Calculated properties

- Ta₅Mo in Cmmm, No. 65, at p = 8 GPa: r2SCAN meta-GGA mean density of states in a window of roughly ±0.2 eV centred on E_F 1.042 states/eV per atom